Computed values

When the (100) surface plane of MgPtPd4 (Cmmm) (3.9 Å film) is calculated with HISS, the work function is 4.54 eV.
We ran r2SCAN on TiCrC (R3m) and found that its lattice constant a is 2.974 Å, its lattice constant c is 13.25 Å, its density is 5.492 g/cm³, its mean distance to the nearest neighbour is 2.000 Å and its shortest distance between two atoms is 1.940 Å.
We ran r2SCAN on a Hg substitutional on Ag (HgAg) in NaAg3TiTe4 (P-43m) (1 in 12) and found that its mean distance from the doped site to its 4 nearest neighbours is 2.865 Å and its change in volume per atom is 1.143 %.
We ran optB88-vdW on TiWB2 (Amm2) and found that its density of states within about 0.4 eV of the Fermi level is 0.232 states/eV per atom.
We ran PBEsol on the (100) surface plane of SrAu4ZnIn (I-4m2) (10.6 Å film) and found that its surface energy is 0.94 J/m2.
When an Ag substitutional on Sn (AgSn) in cubic BaSnO3 (1 in 7) is calculated with DD-RSH-CAM, the calculated gap between filled and empty levels is 0.000 eV, the net spin moment of the cell is 1 μB and the largest spin moment on one atom is 0.608 μB.
When Hf substituting for Ti in A15 Ti3Ir (Pm-3n) (1 in 24) is calculated with r2SCAN, the substitution energy is 0.31 eV.
When the neutral Ag vacancy (VAg) (site 3 of 5) in Ag12Zn3Ga (P4/mmm) (32-atom cell) is calculated with r2SCAN, the mean outward shift of the defect site's first shell of neighbours is -0.057 Å and the largest shift of a host atom is 0.099 Å.